* BaCaSn (010) surface (space group Pnma, No. 62), slab thickness = 10.5 Å: GGA-PBEsol ionization potential 2.95 eV
* rubidium calcium fluoride (RbCaF$_{3}$) (space group P4/mbm, No. 127): SCAN+rVV10 theoretical band gap E$_{g}$ 7.23 eV [measured: RbCaF3 (perovskite, Pm-3m): band gap = 10.8 eV (impurity luminescence excitation spectrum)]
* CsAg$_{3}$Br$_{6}$ (space group P1, No. 1), neutral V$_{\mathrm{Ag}}$ center (6-fold site), 30-site supercell: r²SCAN (remark: doubtful: the moment doesn't fit the electron count, so bands are partly filled on this k-mesh) net spin magnetisation per cell 0.851 Bohr magnetons, largest on-site spin moment 0.120 Bohr magnetons
* Ni$_{10}$Al$_{2}$Se$_{3}$S (space group Amm2, No. 38): rev-vdW-DF2 E$_{f}$ -0.44 eV atom⁻¹